Calculated properties

| Formula | Case | Functional | Remark | RA_doped − RA_clean [fΩ m²] | Area-normalized resistance [fΩ m²] | Mean electron reflectance [%] | Ballistic Landauer conductance per unit area [×10¹⁵ S/m²] |
|---|---|---|---|---|---|---|---|
| Ag at the Σ3 (112)[1$\bar{1}$0] twin (coherent, symmetric tilt) in bcc Mo | substitutional (Mo replaced), solute loading 8.22 atoms per nm² | LAK + Landauer transport | the same calculation in r2SCAN missed its lab check on pure metals' clean boundaries; the solute changed the boundary's structure; may not be converged | 0.413 | 1.09 | 55.6 | 0.5109 |
| Sc at the (10$\bar{1}$2)[1$\bar{2}$10] symmetric tilt boundary in hexagonal close-packed Ru | substitutional (Ru replaced), solute loading 2.92 atoms per nm² | r2SCAN + Landauer transport | this method missed its lab check on pure metals' clean boundaries; may not be converged | 0.043 | 0.587 | 50.5 | 0.8605 |
| O solute at the Σ13(431)[$\bar{1}$11] symmetric tilt grain boundary of fcc Cu | substitutional (Cu replaced), solute loading 3.07 atoms per nm² | r2SCAN + Landauer transport | this method missed its lab check on pure metals' clean boundaries; may not be converged | 0.477 | 0.618 | 41.7 | 0.6740 |
| Ni-site Sn in the Σ5 (310)/[001] symmetric tilt GB of NiAl with the CsCl structure | solute coverage of 3.86 nm⁻² | r2SCAN + Landauer transport | this method missed its lab check on pure metals' clean boundaries; the solute changed the boundary's structure; may not be converged | 0.349 | 0.924 | 48.0 | 0.5200 |
| Ni at the Σ5 (310)[001] symmetric tilt grain boundary in fcc Rh | substituting for Rh, 1.09 solute atoms per nm² | r2SCAN + Landauer transport | this method missed its lab check on pure metals' clean boundaries; what a magnetic solute adds depends strongly on the functional; the functionals differ on the solute's moment; may not be converged | -0.001 | 0.524 | 55.3 | 1.056 |
| Al-site Ru in the Σ5 (310)/[001] symmetric tilt GB of RuAl with the CsCl structure | solute coverage of 3.55 nm⁻² | PBEsol + Landauer transport | the same calculation in r2SCAN missed its lab check on pure metals' clean boundaries; may not be converged | 0.14 | 2.38 | 75.8 | 0.3178 |